DFT results

Q: What does PBE give for Cs6GaSb3 (P21/m)?
A: The net spin moment is 0.00 μB per atom.

Experiment gives CoSbS (paracostibite, Pbca) a density of 6.9 g/cm³ (natural mineral, measured density).
Q: What does r2SCAN give for rhombohedral CoSbS (R3m)?
A: The mass density is 6.24 g/cc, the cohesive energy Ec is 3.55 eV per atom and the density of states at the Fermi level is 0.115 per eV per atom.